According to DFT-HSE06, SrAg<sub>2</sub>S<sub>2</sub> [I4<sub>1</sub>/amd, no. 141] ([110] axis strained uniaxially by -2%) has a mean ε<sub>trans</sub> of 0.580 %. According to DFT-PBEsol, Pt2CdCu [P4mm] has a formation energy per atom of -0.10 eV per atom. At the DFT (LDA) level, Al<sub>6</sub>MoWCo<sub>4</sub> [I4/mmm, no. 139] shows an electronic density of states near the Fermi level (within about 0.4 eV) of 0.674 states/eV per atom and a largest local spin magnetic moment μ<sub>spin</sub> of 0.000 Bohr magnetons. According to DFT-r2SCAN, LiZrRuBi [F-43m] (on the lattice of LiZrRuSb) has a mean nearest-neighbour (NN) spacing of 2.780 Å and a mean Bi-site bond distance (CN = 8) of 2.780 Å.